First-principles data

r2SCAN with independent particles and G0W0's gap predicts that aluminum antimonate (AlSbO$_{4}$) [P$\bar{4}$2$_{1}$m, tetragonal] has an IPA optical dielectric constant of 3.34, a theoretical maximum solar cell efficiency for a film 500 nm thick of 1.0 % and an optical absorption coefficient α at 589 nm of 0.00 per μm. r2SCAN+U with independent particles and r2SCAN+U's gap gives barium cuprate (BaCuO$_{2}$) [Cmcm, orthorhombic] an IPA optical dielectric constant of 5.57 and an optical absorption coefficient α at 589 nm of 37.34 per μm. r2SCAN+U with independent particles and r2SCAN+U's gap gives V$_{2}$WO$_{6}$ [Pbcn, orthorhombic] an IPA optical dielectric constant of 8.20, an optical absorption coefficient α at 589 nm of 13.84 per μm and a theoretical maximum solar cell efficiency for a film 30 nm thick of 1.1 %. r2SCAN+U with independent particles and r2SCAN+U's gap predicts that Y$_{2}$Cu$_{2}$O$_{5}$ [Pnma, orthorhombic] has an IPA optical dielectric constant of 4.90, an optical absorption coefficient α at 589 nm of 9.28 per μm and a theoretical maximum solar cell efficiency for a film 30 nm thick of 10.9 %.